Calculated properties

Crystal, System, Functional, Remark, Result
gaseous nacnac, "name: the neutral radical of the N,N'-dimethyl-2,4-pentanediiminato ligand", binary-encounter-Bethe (BEB) theory on Hartree-Fock orbitals with an ωB97M-V threshold, -, peak electron-impact total ionization cross section (TICS) 20.4 Å²
gaseous GeH3(OH), name: hydroxygermane, binary-encounter-Bethe (BEB) theory on Hartree-Fock orbitals with an ωB97M-V threshold, not checked against measurements, peak electron-impact total ionization cross section (TICS) 6.05 Å²; incident electron energy at maximum ionization cross section 74 eV
gaseous BaMe2, name: dimethylbarium, binary-encounter-Bethe (BEB) theory on Hartree-Fock orbitals with an ωB97M-V threshold, "not checked against measurements; too low, as an outer core shell is left out", peak electron-impact total ionization cross section (TICS) 13.2 Å²; incident electron energy at maximum ionization cross section 54 eV
gaseous SnH3(SiMe3), name: trihydrido(trimethylsilyl)tin, binary-encounter-Bethe (BEB) theory on Hartree-Fock orbitals with an ωB97M-V threshold, not checked against measurements, peak electron-impact total ionization cross section (TICS) 17.1 Å²; incident electron energy at maximum ionization cross section 65 eV
gaseous SnEt, name: ethyltin, binary-encounter-Bethe (BEB) theory on Hartree-Fock orbitals with an ωB97M-V threshold, not checked against measurements, peak electron-impact total ionization cross section (TICS) 10.8 Å²; incident electron energy at maximum ionization cross section 57 eV
gaseous TaOI, name: iodooxotantalum, binary-encounter-Bethe (BEB) theory on Hartree-Fock orbitals with an ωB97M-V threshold, not checked against measurements; Hartree-Fock's electronic state may differ from DFT's; a ground state's spin is unsure, peak electron-impact total ionization cross section (TICS) 11.1 Å²; incident electron energy at maximum ionization cross section 63 eV
gaseous SF5Cl, name: chloropentafluorosulfur, binary-encounter-Bethe (BEB) theory on Hartree-Fock orbitals with an ωB97M-V threshold, -, peak electron-impact total ionization cross section (TICS) 9.51 Å²
gaseous SiF3(NiPr2), name: (diisopropylamino)trifluorosilane, binary-encounter-Bethe (BEB) theory on Hartree-Fock orbitals with an ωB97M-V threshold, not checked against measurements, peak electron-impact total ionization cross section (TICS) 21.4 Å²; incident electron energy at maximum ionization cross section 87 eV
gaseous WF2(NH2), name: amidodifluorotungsten, binary-encounter-Bethe (BEB) theory on Hartree-Fock orbitals with an ωB97M-V threshold, not checked against measurements; Hartree-Fock's electronic state may differ from DFT's; a ground state's spin is unsure, peak electron-impact total ionization cross section (TICS) 8.96 Å²; incident electron energy at maximum ionization cross section 90 eV
gaseous YCl2(SH), name: dichloro(sulfanyl)yttrium, binary-encounter-Bethe (BEB) theory on Hartree-Fock orbitals with an ωB97M-V threshold, not checked against measurements; Hartree-Fock's electronic state may differ from DFT's, peak electron-impact total ionization cross section (TICS) 14.1 Å²; incident electron energy at maximum ionization cross section 67 eV
gaseous c-C4H2F4, "name: 3,3,4,4-tetrafluorocyclobutene", binary-encounter-Bethe (BEB) theory on Hartree-Fock orbitals with an ωB97M-V threshold, -, peak electron-impact total ionization cross section (TICS) 10.0 Å²
gaseous AcOtBu, name: tert-butyl acetate, binary-encounter-Bethe (BEB) theory on Hartree-Fock orbitals with an ωB97M-V threshold, -, peak electron-impact total ionization cross section (TICS) 17.1 Å²
gaseous RhCp(CO)(CNMe), name: carbonyl(cyclopentadienyl)(methyl isocyanide)rhodium, binary-encounter-Bethe (BEB) theory on Hartree-Fock orbitals with an ωB97M-V threshold, not checked against measurements; Hartree-Fock's electronic state may differ from DFT's, peak electron-impact total ionization cross section (TICS) 25.1 Å²; incident electron energy at maximum ionization cross section 79 eV
gaseous Se(iPr)2, name: diisopropylselenium, binary-encounter-Bethe (BEB) theory on Hartree-Fock orbitals with an ωB97M-V threshold, not checked against measurements, peak electron-impact total ionization cross section (TICS) 20.5 Å²; incident electron energy at maximum ionization cross section 70 eV
gaseous NbF5(AsH3), name: (arsine)pentafluoroniobium, binary-encounter-Bethe (BEB) theory on Hartree-Fock orbitals with an ωB97M-V threshold, not checked against measurements; Hartree-Fock's electronic state may differ from DFT's, peak electron-impact total ionization cross section (TICS) 11.8 Å²; incident electron energy at maximum ionization cross section 104 eV
gaseous HfCl(OH), name: chloro(hydroxo)hafnium, binary-encounter-Bethe (BEB) theory on Hartree-Fock orbitals with an ωB97M-V threshold, not checked against measurements; Hartree-Fock's electronic state may differ from DFT's; the spin-orbit correction may lower a closed shell slightly too much, peak electron-impact total ionization cross section (TICS) 9.76 Å²; incident electron energy at maximum ionization cross section 66 eV